YPd2In7 (space group I4/mmm) / r²SCAN / principal EFG component V_zz at the Y site -0.40 ×10²¹ V/m² / yttrium electric field gradient (EFG) asymmetry parameter 0.00 / principal EFG component V_zz at the Pd site -1.68 ×10²¹ V/m² / palladium electric field gradient (EFG) asymmetry parameter 0.00 / magnitude of C_Q(Pd) 26.8 MHz / max. NQR freq. (Pd) 8.05 MHz
Ga₄MgV₂ (space group #139) / r²SCAN / principal EFG component V_zz at the Mg site 1.14 ×10²¹ V/m² / magnesium electric field gradient (EFG) asymmetry parameter 0.00 / magnitude of C_Q(Mg) 5.47 MHz / max. NQR freq. (Mg) 1.64 MHz / principal EFG component V_zz at the V site -4.59 ×10²¹ V/m² / vanadium electric field gradient (EFG) asymmetry parameter 0.00
Ba₂MnPuSe₅ (space group #36) / r2SCAN+rVV10 / principal EFG component V_zz at the Mn site 4.14 ×10²¹ V/m² / manganese electric field gradient (EFG) asymmetry parameter 0.48 / magnitude of C_Q(Mn) 33.0 MHz / max. NQR freq. (Mn) 9.51 MHz
Br₆CsNiTl (space group #149) / r2SCAN+U+rVV10 / principal EFG component V_zz at the Cs site -6.87 ×10²¹ V/m² / cesium electric field gradient (EFG) asymmetry parameter 0.00 / magnitude of C_Q(Cs) 0.570 MHz / max. NQR freq. (Cs) 0.122 MHz / principal EFG component V_zz at the Tl site 2.40 ×10²¹ V/m² / thallium electric field gradient (EFG) asymmetry parameter 0.00
AsBa₂HPd (space group #11) / r2SCAN+rVV10 / principal EFG component V_zz at the As site -8.36 ×10²¹ V/m² / arsenic electric field gradient (EFG) asymmetry parameter 0.29 / magnitude of C_Q(As) 62.9 MHz / max. NQR freq. (As) 31.9 MHz / principal EFG component V_zz at the H site 0.76 ×10²¹ V/m² / hydrogen electric field gradient (EFG) asymmetry parameter 0.09
Cs₂Li₂P₂Se₆ (space group #12) / r2SCAN+rVV10 / principal EFG component V_zz at the Cs site 7.50 ×10²¹ V/m² / cesium electric field gradient (EFG) asymmetry parameter 0.31 / magnitude of C_Q(Cs) 0.622 MHz / max. NQR freq. (Cs) 0.132 MHz / principal EFG component V_zz at the Li site 0.157 ×10²¹ V/m² / lithium electric field gradient (EFG) asymmetry parameter 0.80
AgSe₄ (space group #14) / r2SCAN+rVV10 / principal EFG component V_zz at the Ag site 7.11 ×10²¹ V/m² / silver electric field gradient (EFG) asymmetry parameter 0.32
F₆HgNaRh (space group #163) / r²SCAN / principal EFG component V_zz at the F site 15.4 ×10²¹ V/m² / fluorine electric field gradient (EFG) asymmetry parameter 0.39
Pb2OBrF (space group Cmme) / r²SCAN / principal EFG component V_zz at the Br site -2.25 ×10²¹ V/m² / bromine electric field gradient (EFG) asymmetry parameter 0.54 / magnitude of C_Q(Br) 16.8 MHz / max. NQR freq. (Br) 8.77 MHz / principal EFG component V_zz at the F site -1.28 ×10²¹ V/m² / fluorine electric field gradient (EFG) asymmetry parameter 0.28
Y4Ir4Ga (space group C2/m) / r²SCAN / principal EFG component V_zz at the Ga site 13.8 ×10²¹ V/m² / gallium electric field gradient (EFG) asymmetry parameter 0.43 / magnitude of C_Q(Ga) 57.2 MHz / max. NQR freq. (Ga) 29.5 MHz
BiCl₆HgNa (space group #163) / r2SCAN+rVV10 / principal EFG component V_zz at the Na site 0.057 ×10²¹ V/m² / sodium electric field gradient (EFG) asymmetry parameter 0.00 / magnitude of C_Q(Na) 0.142 MHz / max. NQR freq. (Na) 0.071 MHz / principal EFG component V_zz at the Bi site 3.70 ×10²¹ V/m² / bismuth electric field gradient (EFG) asymmetry parameter 0.00
HfNbZn2 (space group P4/mmm) / r²SCAN / principal EFG component V_zz at the Hf site 16.1 ×10²¹ V/m² / hafnium electric field gradient (EFG) asymmetry parameter 0.00 / magnitude of C_Q(Hf) 1308 MHz / max. NQR freq. (Hf) 280 MHz / principal EFG component V_zz at the Nb site 5.35 ×10²¹ V/m² / niobium electric field gradient (EFG) asymmetry parameter 0.00